{"formula": "cadmium thioindate", "sg": "I4/m", "experiment": "CdIn2S4 (spinel, Fd-3m): highest zone-centre phonon 366 cm⁻¹ (single crystal, Raman, A1g mode)", "xc": "PBEsol", "remark": "without LO-TO splitting", "ω_max(Γ) [cm-1]": 338}
{"formula": "In2GaTeSe2", "sg": "P3m1", "case": "+0.8% uniaxial strain along [11-20]", "xc": "PET-OMAD-S+D3(BJ) (machine-learned potential)", "remark": "without LO-TO splitting", "ω_max(Γ) [cm-1]": 256}